First-principles data

| compound | space group | system | theory | remark | CBM effective mass [m_0] | lab value |
|---|---|---|---|---|---|---|
| Ge2N2O | Cmc21 | -1% uniaxial strain along [001] | vdW-DF-C09 | - | 0.32 | - |
| Pb2TiSnO6 | I4mm | -0.8% biaxial strain in the (001) plane | r2SCAN | - | 0.34 | - |
| ordered W0.5Mo0.5SSe | Pm | -1% biaxial strain in the (001) plane | rev-vdW-DF2 | doubtful | 0.50 | - |
| β-Si3N4 | - | +3.6% uniaxial strain along [1-100], other dimensions held | PBE | doubtful | 0.70 | Si3N4 (amorphous): electron mass = 0.5 m_e (film, approximate value) |
| CdZn2SeTe2 | Cm | - | vdW-DF2 | - | 0.06 | - |
| TiSnO4 | Pnc2 | - | LDA | - | 1.18 | - |
| Na4SrSe2F2 | P4/mmm | - | PBE+D3(BJ) | - | 0.42 | - |
| tetragonal BiOCl | P4/nmm | - | LDA | - | 0.37 | - |